formula, symmetry, functional, formation enthalpy [eV/atom]
Na4Li3Ba8AgTe8F8, P-42m, r²SCAN+rVV10, -2.52
AgGaTeSe, I2_12_12_1, r²SCAN+rVV10, -0.39
In2SiO4F2, Pnma, r2SCAN, -2.54
RhSnF7, Imma, r2SCAN, -2.23
TmCu3I3Cl3, P31m, r2SCAN, -1.09
Ba12Zn12ZrSnS28, I4/m, HSEsol, -1.61
CdFe16Ge7O32, Cm, r²SCAN+U, -1.69
Zr3Fe, Pnma, PBEsol, -0.13